DFT results

At the r2SCAN level, the Va_Sb^0 defect (next to 4 In) in InGaSb2 (space group #115) (24-atom supercell, referenced to the pure elements) (remark: doubtful: it includes the strain energy of another functional's geometry) shows an energy of formation of 2.53 eV.

At the PET-OMat-S (machine-learned potential) level, the Va_C^0 defect (next to 1 Nb, 1 Ta and 4 Ti) in TiTaNbC3 (space group #107) (30-atom supercell, referenced to the pure elements) shows an energy of formation of 0.45 eV.

According to PET-OMat-S (machine-learned potential), the Va_In^0 defect (next to 1 P and 3 Sb) in In5P2AsSb2 (space group #8) (30-atom supercell, referenced to the pure elements) has an energy of formation of 1.86 eV.

According to PBE, a neutral Se vacancy (6-fold site) in a sheet of Sc2Se2Te (35-atom cell, from the pure elements) has an energy of formation of 3.88 eV.

According to SevenNet-l3i5 (machine-learned potential), the Va_O^0 defect in Na2SeO (space group #123) (32-atom supercell, referenced to the pure elements) has an energy of formation of -0.20 eV.

At the PET-OMAD-S (machine-learned potential) level, a neutral S-on-Se antisite in PbSnSSe (space group R3m) (28-atom cell, from the pure elements) shows an energy of formation of -0.02 eV.

According to PBEsol, a neutral Ta vacancy in Li2TaNbO6 (space group R3) (40-atom cell, from the pure elements) has an energy of formation of 16.98 eV.

At the PET-MAD-S 1.6 (machine-learned potential) level, the Va_Ge^0 defect (next to 6 Te) in SnGe2SeTe2 (space group #156) (24-atom supercell, referenced to the pure elements) (remark: doubtful: it includes the strain energy of another functional's geometry) shows an energy of formation of 0.07 eV.